First-principles data

We ran r2SCAN+rVV10 with HSE06 band edges on Cu₂ZnGeS₄ (110) on an In₄Sn₃O₁₂ (001) substrate and found that its valence-band edge of the film above that of the substrate is 2.31 eV and its conduction-band edge of the film above that of the substrate is 1.19 eV.